CaPdAg4 in F-43m; HSE; theoretical VBM–CBM gap 0.0 eV
Ti$_{2}$NbV$_{3}$N$_{6}$ in No. 146; r²SCAN (remark: doubtful: differences from other cells or methods may come from unequal k-meshes, smearings or other settings); phonon resistivity ρ$_{ph}$ perpendicular to c at T = 300 K 58.97 uOhm cm; c-axis electron-phonon resistivity at 300 K 63.98 uOhm cm; e-ph coupling constant 0.516; mean free path of electrons at 300 K 2.500 nm